First-principles data

Within B2GP-PLYP-D3(BJ)//ωB97X-D3(BJ), gaseous Fe(cod) (name: (1,5-cyclooctadiene)iron) (remark: not checked against measurements) is found to have a vertical ionization energy of 5.01 eV and an adiabatic ionisation potential (AIP) of 4.74 eV.

Within r2SCAN-D4//ωB97X-D3(BJ), gaseous VO(OEt)3 (name: triethoxooxovanadium) (remark: not checked against measurements) is found to have a vertical ionization energy of 9.02 eV, an adiabatic ionisation potential (AIP) of 8.93 eV, an EA_v of 0.09 eV, an adiabatic electron affinity (AEA) of 1.01 eV and a VDE (anion) of 1.86 eV.